DFT results

crystal, space group, case, functional, remark, energy relative to the C2/c ordering [meV/atom]
SbTeSe4, C2/m, C2/m order, PET-OMAD-S (machine-learned potential), doubtful: it includes the strain energy of another functional's geometry, -0.349